Calculated properties

Within optB88-vdW//r2SCAN+rVV10, the reaction Ru(dmbd)(CO)3 → Ru(dmbd)(CO)2* + CO* (Ru(dmbd)(CO)3 = tricarbonyl(2,3-dimethylbutadiene)ruthenium) on Mo(110) + (2×1)-O(3-fold hollow) at θ = 1/2 (1.12 nm² of surface per supercell) (remark: not checked against measurements; the product is barely a minimum) is found to have a reaction energy from the separated reactants to the adsorbed products of -1.72 eV.
Within r2SCAN+rVV10//rev-vdW-DF2, the reaction Ru(chd)(CO)3* → Ru(chd)(CO)2* + CO* on Ru(0001) (chd: 1,3-cyclohexadiene) (remark: this method puts whole depositions too far uphill) is found to have a reaction energy with each species adsorbed separately of -0.49 eV.